Calculated properties

Crystal & Space group & Case & Theory & Result & lab value \\
\hline
Sn3BiLiTe5 & #160 & - & r2SCAN+rVV10 & ρ_calc 6.46 g/cc; energy relative to competing phases 11 meV per atom; cohesive energy 3.11 eV per atom & - \\
MnSr2As2 & #72 & - & r2SCAN+rVV10 & ρ_calc 4.69 g/cc; energy relative to competing phases -42 meV per atom; cohesive energy 3.88 eV per atom & - \\
InBiO4 & #13 & - & r2SCAN+rVV10 & ρ_calc 8.30 g/cc; energy relative to competing phases 19 meV per atom; cohesive energy 4.13 eV per atom & - \\
MgWN2 & P63/mmc & - & r²SCAN & ρ_calc 10.13 g/cc; energy relative to competing phases -198 meV per atom; cohesive energy 5.89 eV per atom & - \\
matlockite-type SrClF & - & - & r2SCAN+rVV10 & ρ_calc 4.05 g/cc; energy relative to competing phases -63 meV per atom; cohesive energy 5.04 eV per atom & - \\
AlGaGd & #187 & - & r²SCAN & ρ_calc 6.45 g/cc; energy relative to competing phases 27 meV per atom; cohesive energy 4.11 eV per atom; density of states at the Fermi level 0.41 per eV per atom & - \\
InZn2AgTe4 & #121 & - & r2SCAN+rVV10 & ρ_calc 5.85 g/cc; energy relative to competing phases 10 meV per atom; cohesive energy 2.82 eV per atom & - \\
β-Ga2Se3 & Cc & - & r²SCAN & ρ_calc 4.95 g/cc; energy relative to competing phases -21 meV per atom; cohesive energy 3.36 eV per atom & Ga2Se3 (phase not stated): cohesive energy 3.37 eV per atom (heats of formation) \\
CoZn3Hg8Se12 & #1 & - & r2SCAN+rVV10 & ρ_calc 7.36 g/cc; energy relative to competing phases 26 meV per atom; cohesive energy 2.39 eV per atom & - \\
NbBiO4 & #52 & - & r2SCAN+rVV10 & ρ_calc 7.36 g/cc; energy relative to competing phases -36 meV per atom; cohesive energy 5.81 eV per atom & NbBiO4 (phase not stated): density 7.297 g/cm³ (from XRD lattice parameters) \\
InBi3S6 & #11 & - & r2SCAN+rVV10 & ρ_calc 6.33 g/cc; energy relative to competing phases 45 meV per atom; cohesive energy 3.37 eV per atom & - \\
SnDy5Se4 & #87 & - & r2SCAN+rVV10 & ρ_calc 8.42 g/cc; energy relative to competing phases -1 meV per atom; density of states at the Fermi level 0.36 per eV per atom & - \\
Fe7Ti & #229 & - & r²SCAN & ρ_calc 7.58 g/cc; energy relative to competing phases 25 meV per atom; cohesive energy 4.72 eV per atom; density of states at the Fermi level 0.75 per eV per atom & - \\
Al3GaO6 & #2 & - & r²SCAN & ρ_calc 4.27 g/cc; energy relative to competing phases 12 meV per atom; cohesive energy 6.06 eV per atom & - \\
ReBe35O36 & #156 & - & r²SCAN & ρ_calc 3.50 g/cc; cohesive energy 6.18 eV per atom & - \\
Ta4BS5 & C2/m & - & r2SCAN+rVV10 & ρ_calc 8.59 g/cc; energy relative to competing phases 27 meV per atom; cohesive energy 6.67 eV per atom; density of states at the Fermi level 0.20 per eV per atom & - \\
Cu5Y12Sb & #71 & - & PBEsol & ρ_calc 5.61 g/cc; energy relative to competing phases 33 meV per atom; density of states at the Fermi level 0.85 per eV per atom & - \\
CuGeAs2 & #122 & - & r2SCAN+rVV10 & ρ_calc 5.65 g/cc; energy relative to competing phases 37 meV per atom; cohesive energy 3.59 eV per atom; density of states at the Fermi level 0.51 per eV per atom & - \\
MnTaO4 & P-1 & - & r²SCAN & ρ_calc 7.55 g/cc; energy relative to competing phases 0 meV per atom; cohesive energy 6.43 eV per atom & - \\
LaGeS3 & #14 & - & r2SCAN+rVV10 & ρ_calc 4.33 g/cc; energy relative to competing phases 24 meV per atom; cohesive energy 4.98 eV per atom & - \\
InNaSi2O6 & #15 & - & r²SCAN & ρ_calc 4.13 g/cc; energy relative to competing phases -23 meV per atom; cohesive energy 5.62 eV per atom & density 4.13 g/cm³ (pyroxene, calculated from X-ray cell) \\
Re4WTi5 & #166 & - & r²SCAN & ρ_calc 12.83 g/cc; energy relative to competing phases 92 meV per atom; cohesive energy 6.47 eV per atom; density of states at the Fermi level 1.08 per eV per atom & - \\
Ti15Cu8SiO40 & #1 & - & r²SCAN & ρ_calc 4.71 g/cc; energy relative to competing phases 76 meV per atom; cohesive energy 6.03 eV per atom & - \\
NiTeO4 & P21/c & - & r2SCAN+U & ρ_calc 6.29 g/cc; energy relative to competing phases -55 meV per atom & - \\
Nb16Sr2PO28 & #6 & NM calculation & r²SCAN & ρ_calc 6.08 g/cc; cohesive energy 6.64 eV per atom; density of states at the Fermi level 0.17 per eV per atom & - \\
PdAuIn2 & P-3m1 & - & r2SCAN+rVV10 & ρ_calc 10.58 g/cc; energy relative to competing phases 29 meV per atom; cohesive energy 3.78 eV per atom; density of states at the Fermi level 0.39 per eV per atom & - \\
RuRh7Mn6La2O24 & #148 & - & HSE06 & ρ_calc 7.17 g/cc; energy relative to competing phases 5 meV per atom & - \\
IrNi2V & #123 & - & PBEsol & ρ_calc 12.68 g/cc; energy relative to competing phases 20 meV per atom; density of states at the Fermi level 0.73 per eV per atom & - \\
Al4CdAs4S & #160 & - & r²SCAN & ρ_calc 3.94 g/cc; energy relative to competing phases -11 meV per atom; cohesive energy 3.66 eV per atom & - \\
AlGaSb2 & #115 & - & r²SCAN & ρ_calc 4.84 g/cc; energy relative to competing phases 3 meV per atom; cohesive energy 3.13 eV per atom & - \\
InClF2 & #136 & - & r2SCAN+rVV10 & ρ_calc 4.53 g/cc; energy relative to competing phases 10 meV per atom; cohesive energy 3.80 eV per atom & - \\
GaV3C & #63 & - & r2SCAN+rVV10 & ρ_calc 6.55 g/cc; cohesive energy 5.61 eV per atom; density of states at the Fermi level 0.539 per eV per atom & - \\